At the PBEsol level, Mo2Ru4AgAl in R-3m shows an elastic stiffness c33 of 414.9 GPa, an elastic stiffness c44 of 89.27 GPa, a Hill-averaged Poisson ratio of 0.352, a polycrystalline longitudinal elastic wave velocity v_l of 5.992 km s⁻¹, a transverse elastic wave velocity in the polycrystal of 2.865 km s⁻¹ and an elastic Debye temperature θ_D of 395.9 K.
At the r2SCAN level, MgCdS2 in I-42d shows an elastic stiffness c33 of 75.00 GPa, an elastic stiffness c44 of 28.78 GPa, a Hill-averaged Poisson ratio of 0.357, a polycrystalline longitudinal elastic wave velocity v_l of 4.976 km s⁻¹, a transverse elastic wave velocity in the polycrystal of 2.349 km s⁻¹ and an elastic Debye temperature θ_D of 273.0 K.
According to PBEsol, Mg3Sc4Zr in P4/mmm has an elastic stiffness c33 of 64.51 GPa, an elastic stiffness c44 of 54.17 GPa, a Hill-averaged Poisson ratio of 0.274, a polycrystalline longitudinal elastic wave velocity v_l of 5.469 km s⁻¹, a transverse elastic wave velocity in the polycrystal of 3.051 km s⁻¹ and an elastic Debye temperature θ_D of 356.5 K.
According to PBEsol, Al5P4Sb in I-4 has an elastic stiffness c33 of 116.7 GPa, an elastic stiffness c44 of 53.95 GPa, a Γ-point frequency of the computational cell's topmost phonon branch of 425.1 cm⁻¹, a Hill-averaged Poisson ratio of 0.275, an empirically estimated Vickers hardness of 6.279 GPa and a polycrystalline longitudinal elastic wave velocity v_l of 6.818 km s⁻¹.
At the PBEsol level, tetragonal Zn2Rh4TiGe in P4/mmm, no. 123 shows an elastic stiffness c33 of 265.3 GPa, an elastic stiffness c44 of 98.60 GPa, a Hill-averaged Poisson ratio of 0.338, a polycrystalline longitudinal elastic wave velocity v_l of 5.617 km s⁻¹, a transverse elastic wave velocity in the polycrystal of 2.780 km s⁻¹ and an elastic Debye temperature θ_D of 390.9 K.
According to PBEsol, tetragonal Sc2AsO2 in I4/mmm, no. 139 has an elastic stiffness c33 of 165.9 GPa, an elastic stiffness c44 of 9.89 GPa and a Hill-averaged Poisson ratio of 0.350.
According to PBEsol, tetragonal Mg5S3Se2 in I-4m2, no. 119 has an elastic stiffness c33 of 63.70 GPa, an elastic stiffness c44 of 24.83 GPa, a Hill-averaged Poisson ratio of 0.359, a polycrystalline longitudinal elastic wave velocity v_l of 5.387 km s⁻¹, a transverse elastic wave velocity in the polycrystal of 2.529 km s⁻¹ and an elastic Debye temperature θ_D of 294.0 K.
According to PBEsol, trigonal W2TaTi2N5 in P3m1, no. 156 has an elastic stiffness c33 of 745.6 GPa, an elastic stiffness c44 of 168.9 GPa, a Hill-averaged Poisson ratio of 0.249, a polycrystalline longitudinal elastic wave velocity v_l of 7.153 km s⁻¹, a transverse elastic wave velocity in the polycrystal of 4.135 km s⁻¹ and an elastic Debye temperature θ_D of 635.0 K.
At the HSE06 level, rhombohedral IrTi3Ta2 in R-3m, no. 166 shows an elastic stiffness c33 of 388.4 GPa, an elastic stiffness c44 of 122.6 GPa, a Hill-averaged Poisson ratio of 0.271, a polycrystalline longitudinal elastic wave velocity v_l of 5.370 km s⁻¹, a transverse elastic wave velocity in the polycrystal of 3.010 km s⁻¹ and an elastic Debye temperature θ_D of 390.8 K.
At the PBEsol level, trigonal Cu2MgBaP2 in P-3m1, no. 164 shows an elastic stiffness c33 of 94.82 GPa, an elastic stiffness c44 of 43.92 GPa, a Hill-averaged Poisson ratio of 0.265, a polycrystalline longitudinal elastic wave velocity v_l of 5.104 km s⁻¹, a transverse elastic wave velocity in the polycrystal of 2.886 km s⁻¹ and an elastic Debye temperature θ_D of 363.6 K.
At the PBEsol level, rhombohedral MoNbTaP3 in R3, no. 146 shows an elastic stiffness c33 of 438.3 GPa, an elastic stiffness c44 of 201.3 GPa, a Hill-averaged Poisson ratio of 0.245, a polycrystalline longitudinal elastic wave velocity v_l of 6.791 km s⁻¹, a transverse elastic wave velocity in the polycrystal of 3.948 km s⁻¹ and an elastic Debye temperature θ_D of 528.3 K.
At the PBEsol level, trigonal Al2B2P3As in P3m1, no. 156 shows an elastic stiffness c33 of 293.1 GPa, an elastic stiffness c44 of 39.03 GPa, a Hill-averaged Poisson ratio of 0.275, an empirically estimated Vickers hardness of 8.157 GPa, a polycrystalline longitudinal elastic wave velocity v_l of 7.470 km s⁻¹ and a transverse elastic wave velocity in the polycrystal of 4.163 km s⁻¹.